DFT results

We ran r2SCAN on H_i in N4 Zn1 Zr8 (No. 87) and found that its Eb of one added H atom is 0.75 eV, its change in cell volume induced by one extra hydrogen atom is 1.7 Å^3 and its M_tot(host cell + one H atom) − M_tot(host cell) is 0.00 μB.
We ran r2SCAN on H_i in Ni2 Pd1 (No. 139) and found that its Eb of one added H atom is -0.13 eV and its change in cell volume induced by one extra hydrogen atom is 2.2 Å^3.